Computed values

Crystal & Space group & Functional & ΔE$_f$ [eV per atom] \\
\hline
rock salt yttrium monosulfide & No. 225 & PBEsol & -2.16 \\